DFT results

H2CoO2 in C2/m
functional: rVV10
theoretical HOMO-LUMO energy gap ΔE_HL: 0.376 eV

Ge3Si5 in R3m, neutral Ge vacancy (site 1 of 3), 32-atom cell
functional: LDA
theoretical HOMO-LUMO energy gap ΔE_HL: 0.000 eV